Computed values

| formula | space group | case | method | WF [eV] |
|---|---|---|---|---|
| CoPtSi2 | P21 | (001) surface, 4.7 Å film | DFT (PBE) | 5.04 |
| AuInSn2 intermetallic | - | (110) thin film, around 7 Å in thickness, indices relative to the ordered structure's axes, outermost In exchanged for Cu | DFT (PBEsol) | 4.44 |